r²SCAN gives CaFeC (P4/nmm) an E_form of -0.02 eV per atom.

optB86b-vdW gives triclinic CdSnGePAs (P1, #1) an E_form of -0.03 eV per atom.

PBEsol predicts that orthorhombic HgCdZnSe3 (Imm2, #44) has an E_form of -0.46 eV per atom.

PBEsol predicts that In2Ga2P2AsSb (C2) has an E_form of -0.20 eV per atom.

vdW-DF-C09 predicts that trigonal AgHg2LaBi2 (P-3m1, #164) has an E_form of -0.47 eV per atom.

HSE06 gives TiRu2Ni (P4/mmm) (remark: doubtful: it includes the strain energy of another functional's geometry) an E_form of -0.33 eV per atom.

PET-OMat-S (machine-learned potential) predicts that tetragonal Mn8Sn (I4/mmm, #139) has an E_form of 0.05 eV per atom.

vdW-DF3-opt1 predicts that cubic MoRu2Zn (Fm-3m, #225) has an E_form of -0.06 eV per atom.

PBEsol gives monoclinic RhIn (C2/m, #12) an E_form of -0.31 eV per atom.

optB88-vdW gives orthorhombic Ca2TeSeS2 (Pmm2, #25) (remark: doubtful: it includes the strain energy of another functional's geometry) an E_form of -1.55 eV per atom.

r²SCAN gives rhombohedral Pb3CdS2Se2 (R3m, #160) an E_form of -0.66 eV per atom.

LDA predicts that Cr4Mo (R-3m) (remark: doubtful: it includes the strain energy of another functional's geometry) has an E_form of 0.09 eV per atom.

r²SCAN gives hexagonal HfScAl (P6_3/mmc, #194) an E_form of -0.26 eV per atom.

PBEsol predicts that monoclinic CsHTe (P2_1/m, #11) has an E_form of -0.53 eV per atom.

r²SCAN predicts that cubic TlHgF3 (Pm-3m, #221) (remark: doubtful: two programs disagree under PBEsol) has an E_form of -1.70 eV per atom.

PBEsol predicts that Ga6AlP6Sb (R3m) has an E_form of -0.35 eV per atom.

PBEsol predicts that trigonal LaIrNbO6 (P-31c, #163) has an E_form of -2.30 eV per atom.

LAK gives monoclinic Sc6CN2 (C2/m, #12) (remark: doubtful: it includes the strain energy of another functional's geometry) an E_form of -1.09 eV per atom.

PBEsol gives LaCuGa (P63/mmc) an E_form of -0.41 eV per atom.

rSCAN predicts that tetragonal Nb3Mo2Al (P4/mmm, #123) (remark: doubtful: it includes the strain energy of another functional's geometry) has an E_form of -0.18 eV per atom.

r²SCAN-L predicts that tetragonal FePdP (P4/nmm, #129) has an E_form of -0.41 eV per atom.

HSE06 predicts that tetragonal CoPd2PtNi4 (P4/mmm, #123) (remark: doubtful: it includes the strain energy of another functional's geometry) has an E_form of -0.17 eV per atom.

r²SCAN gives tetragonal CaCo2As2 (I4/mmm, #139) an E_form of -0.61 eV per atom.

vdW-DF2 gives orthorhombic Ca2CuO3 (dicalcium cuprate) (Immm, #71) (remark: doubtful: it includes the strain energy of another functional's geometry) an E_form of -2.51 eV per atom.

MACE-MPA-0 (machine-learned potential) predicts that cubic TaNb3Co8Al4 (Pm-3m, #221) has an E_form of -0.42 eV per atom.

r²SCAN gives orthorhombic InAl4P4Sb (Imm2, #44) an E_form of -0.54 eV per atom.

r²SCAN predicts that In2Al6As7Sb (P3m1) has an E_form of -0.48 eV per atom.

PBEsol predicts that tetragonal Ru2Cu3PtAl6 (P4/mmm, #123) has an E_form of -0.54 eV per atom.

r²SCAN predicts that CsRbNa2SeS (Amm2) has an E_form of -1.30 eV per atom.

r²SCAN predicts that trigonal SrZn7O8 (P3m1, #156) has an E_form of -1.77 eV per atom.

r²SCAN gives tetragonal Ni3IrPt4 (I4/mmm, #139) (remark: doubtful: it includes the strain energy of another functional's geometry) an E_form of -0.07 eV per atom.

rSCAN predicts that CaSnSb2O8 (Cmmm) (remark: doubtful: it includes the strain energy of another functional's geometry) has an E_form of -1.99 eV per atom.